Crystal & Case & Theory & Remark & Result \\
\hline
amorphous indium gallium oxide with an atomic In:Ga ratio of 1:5 & Ga atom (bonded to 4 O; 3.59 Å from the defect) at interstitial H (charge +1; as a hydroxyl; nearest metals Ga at 2.3 Å, Ga at 2.5 Å, Ga at 2.5 Å, Ga at 2.7 Å and Ga at 3.2 Å) & r2SCAN & such values missed their lab check; a learned potential made the glass & C_Q(⁷¹Ga) 23.0 MHz; asymmetry parameter of the nuclear quadrupole interaction 0.57 \\
amorphous multicomponent oxide with In, Ga and Zn cations in a mole ratio of 1:4:1 & Ga atom (bonded to 5 O; to 6 O without the defect; 2.34 Å from the defect) at an O vacancy holding one H (charge +1; as H on metal; the missing O was bonded to 1 In, 2 Ga and 1 Zn; nearest metals Ga at 1.8 Å, Zn at 2.1 Å, Ga at 2.3 Å, In at 2.4 Å and Ga at 3.5 Å) & HSE06 on r2SCAN geometries & such values missed their lab check; a learned potential made the glass & C_Q(⁷¹Ga) 18.7 MHz \\
amorphous indium gallium oxide with an atomic In:Ga ratio of 1:2 & Ga atom (bonded to 6 O; 3.77 Å from the defect) at an O vacancy holding one H (charge +1; as H on metal; the missing O was bonded to 1 In and 2 Ga; nearest metals Ga at 1.8 Å, Ga at 1.9 Å, In at 2.1 Å, Ga at 3.0 Å and Ga at 3.3 Å) & r2SCAN & such values missed their lab check; a learned potential made the glass & C_Q(⁷¹Ga) 5.7 MHz; asymmetry parameter of the nuclear quadrupole interaction 0.80 \\
amorphous In-Ga-Zn oxide (In:Ga:Zn = 3:1:1) & Ga atom (bonded to 4 O; 2.91 Å from the defect) at an O vacancy holding one H (charge -1; as H on metal; the missing O was bonded to 2 In and 1 Ga; nearest metals In at 2.0 Å, Ga at 2.2 Å, In at 2.3 Å, In at 3.4 Å and Ga at 3.6 Å) & r2SCAN & such values missed their lab check; a learned potential made the glass; metals trap two of the electrons, and in HSE06 such forms are almost never as stable as charge +1 & C_Q(⁷¹Ga) -14.4 MHz; asymmetry parameter of the nuclear quadrupole interaction 0.54 \\
a-Ga$_2$O$_3$ & Ga atom (bonded to 5 O; 3.08 Å from the defect) at interstitial H (charge -1; as H on metal; nearest metals Ga at 1.6 Å, Ga at 2.3 Å, Ga at 3.0 Å, Ga at 3.1 Å and Ga at 3.2 Å) & r2SCAN & such values missed their lab check; a learned potential made the glass; usually not the lowest form at this charge & C_Q(⁷¹Ga) 18.4 MHz; asymmetry parameter of the nuclear quadrupole interaction 0.65 \\
amorphous Ga-Zn oxide (Ga:Zn = 5:1) & Ga atom (with a share of the trapped electrons; neighbours O at 1.89, 1.98 and 2.00 Å; nearest metal Zn at 2.54 Å; 2.34 Å from the defect) at interstitial H (charge -1; as a hydroxyl; nearest metals Zn at 2.3 Å, Ga at 2.3 Å, Ga at 2.4 Å, Ga at 2.7 Å and Ga at 3.0 Å) & LAK on r2SCAN geometries & such values missed their lab check; a learned potential made the glass; metals trap two of the electrons; includes a lasting rearrangement of the glass & C_Q(⁷¹Ga) 42.7 MHz; asymmetry parameter of the nuclear quadrupole interaction 0.27 \\
amorphous indium gallium oxide with an atomic In:Ga ratio of 2:1 & Ga atom (bonded to 5 O; 3.47 Å from the defect) at an O vacancy (charge +2; the missing O was bonded to 2 In and 1 Ga; nearest metals Ga at 2.6 Å, In at 2.6 Å, In at 2.8 Å, In at 3.2 Å and In at 3.4 Å) & r2SCAN & such values missed their lab check; a learned potential made the glass; includes a lasting rearrangement of the glass & C_Q(⁷¹Ga) -13.5 MHz; asymmetry parameter of the nuclear quadrupole interaction 0.23 \\
amorphous Ga-Zn oxide (Ga:Zn = 2:1) & Ga atom (bonded to 4 O; 3.26 Å from the defect) at interstitial H (charge -1; as H on metal; nearest metals Ga at 1.6 Å, Zn at 1.8 Å, Ga at 2.9 Å, Ga at 3.2 Å and Zn at 3.2 Å) & LAK on r2SCAN geometries & such values missed their lab check; a learned potential made the glass; usually not the lowest form at this charge & C_Q(⁷¹Ga) 9.7 MHz \\
amorphous multicomponent oxide with In, Ga and Zn cations in a mole ratio of 1:2:1 & Ga atom (bonded to 5 O; 3.25 Å from the defect) at interstitial H (charge -1; as H on metal; nearest metals Ga at 1.6 Å, Zn at 2.2 Å, Zn at 2.6 Å, Ga at 3.1 Å and Ga at 3.2 Å) & HSE06 on r2SCAN geometries & such values missed their lab check; a learned potential made the glass; usually not the lowest form at this charge; includes a lasting rearrangement of the glass & C_Q(⁷¹Ga) 12.8 MHz \\
amorphous indium gallium oxide with an atomic In:Ga ratio of 3:1 & Ga atom (bonded to 4 O; 3.57 Å from the defect) at an O vacancy (charge +2; the missing O was bonded to 3 In; nearest metals In at 2.5 Å, In at 2.6 Å, In at 2.9 Å, Ga at 3.1 Å and In at 3.2 Å) & r2SCAN & such values missed their lab check; a learned potential made the glass; includes a lasting rearrangement of the glass & C_Q(⁷¹Ga) -21.1 MHz; asymmetry parameter of the nuclear quadrupole interaction 0.67 \\
amorphous multicomponent oxide with In, Ga and Zn cations in a mole ratio of 2:3:1 & Ga atom (bonded to 4 O; 3.75 Å from the defect) at interstitial H (charge -1; as H on metal; nearest metals In at 1.9 Å, In at 1.9 Å, In at 2.8 Å, Ga at 3.0 Å and Ga at 3.1 Å) & r2SCAN & such values missed their lab check; a learned potential made the glass; usually not the lowest form at this charge; includes a lasting rearrangement of the glass & C_Q(⁷¹Ga) 11.2 MHz; asymmetry parameter of the nuclear quadrupole interaction 0.35 \\
amorphous multicomponent oxide with In, Ga and Zn cations in a mole ratio of 1:3:6 & Ga atom (neighbours O at 1.82, 1.83 and 1.90 Å; H at 1.70 Å; nearest metal Zn at 3.08 Å; 1.7 Å from the defect) at an O vacancy holding one H (charge +1; as H on metal; the missing O was bonded to 1 Ga and 2 Zn; nearest metals Zn at 1.8 Å, Ga at 1.8 Å, Ga at 2.8 Å, Zn at 2.9 Å and Zn at 3.4 Å) & HSE06 on r2SCAN geometries & such values missed their lab check; a learned potential made the glass & C_Q(⁷¹Ga) -19.0 MHz; asymmetry parameter of the nuclear quadrupole interaction 0.78 \\
amorphous In-Ga-Zn oxide (In:Ga:Zn = 4:1:1) & Ga atom (bonded to 4 O; 3.34 Å from the defect) at interstitial H (charge -1; as H on metal; nearest metals Ga at 1.6 Å, In at 2.8 Å, In at 3.1 Å, In at 3.3 Å and Ga at 3.3 Å) & LAK on r2SCAN geometries & such values missed their lab check; a learned potential made the glass; usually not the lowest form at this charge & C_Q(⁷¹Ga) -25.9 MHz \\
amorphous gallium zinc oxide with an atomic Ga:Zn ratio of 1:1 & Ga atom (bonded to 5 O at 1.83 to 2.12 Å), sample 3, generated by quenching, no defect introduced & r2SCAN with semicore states & such values missed their lab check; a learned potential made the glass & C_Q(⁷¹Ga) 15.4 MHz \\
low-density a-InGaZnO$_4$ model with ρ = 4.75 g·cm⁻³ & Ga atom (bonded to 5 O; 3.08 Å from the defect) at an O vacancy with one H 3.0 Å away (charge -1; as H on metal; the missing O was bonded to 2 In and 1 Zn; the metals nearest to the vacant site are In at 1.4 Å, In at 2.4 Å, Zn at 2.6 Å, Ga at 3.1 Å and In at 3.7 Å) & LAK on r2SCAN geometries & such values missed their lab check; a learned potential made the glass; metals trap two of the electrons, and in HSE06 such forms are almost never as stable as charge +1 & C_Q(⁷¹Ga) -17.0 MHz \\
amorphous gallium zinc oxide with an atomic Ga:Zn ratio of 1:5 & Ga atom (bonded to 4 O at 1.81 to 1.88 Å) (the higher in coupling of 2 such), sample 5, generated by quenching, no defect introduced & r2SCAN with semicore states & such values missed their lab check; a learned potential made the glass & C_Q(⁷¹Ga) 17.7 MHz \\
amorphous multicomponent oxide with In, Ga and Zn cations in a mole ratio of 1:1:4 & Ga atom (bonded to 4 O at 1.83 to 1.88 Å) (the higher in coupling of 2 such), sample 5, generated by quenching, no defect introduced & LAK on r2SCAN geometries & such values missed their lab check; a learned potential made the glass & C_Q(⁷¹Ga) 15.2 MHz \\
amorphous indium gallium oxide with an atomic In:Ga ratio of 1:1 & Ga atom (bonded to 5 O; 3.89 Å from the defect) at interstitial H (charge +1; as a hydroxyl; nearest metals Ga at 2.4 Å, Ga at 2.5 Å, In at 2.6 Å, In at 2.6 Å and In at 2.7 Å) & r2SCAN & such values missed their lab check; a learned potential made the glass & C_Q(⁷¹Ga) -13.7 MHz; asymmetry parameter of the nuclear quadrupole interaction 0.65 \\
amorphous multicomponent oxide with In, Ga and Zn cations in a mole ratio of 1:3:2 & Ga atom (bonded to 4 O at 1.83 to 2.02 Å), sample 8, generated by quenching, no defect introduced & LAK on r2SCAN geometries & such values missed their lab check; a learned potential made the glass & C_Q(⁷¹Ga) -22.4 MHz \\
amorphous In-Ga-Zn oxide (In:Ga:Zn = 1:1:2) & Ga atom (bonded to 4 O; 3.99 Å from the defect) at an O vacancy holding one H (charge +1; as H on metal; the missing O was bonded to 1 Ga and 3 Zn; nearest metals Zn at 1.8 Å, Zn at 1.8 Å, Zn at 2.2 Å, Ga at 2.7 Å and Zn at 3.3 Å) & HSE06 on r2SCAN geometries & such values missed their lab check; a learned potential made the glass; the sign means little, as η is near 1 & C_Q(⁷¹Ga) -12.9 MHz \\